When Ni substituting for Al at the Σ5 (310)[001] symmetric tilt grain boundary in θ-CuAl2 (one solute atom per 0.91 nm²) is calculated with RPBE (remark: not checked against measurements), the lowest segregation energy, referenced to a substitutional site in bulk CuAl2 (negative values favour segregation) is -0.91 eV.
We ran ωB97X-D3(BJ) on the gas-phase reaction SiF4 + (CH3)2NNH2 → SiF3NHN(CH3)2 + HF and found that its Si–F interatomic distance for the bond that reacts in the first reactant is 1.57 Å, its first-reactant Mayer bond order for the Si–F bond that undergoes reaction is 1.20, its Hirshfeld charge of Si in the first reactant is 0.69 e, its internuclear distance of the reacting H–N bond in the second reactant is 1.01 Å and its Mayer's bond order for the reacting hydrogen-nitrogen bond in the second-listed reactant is 0.99.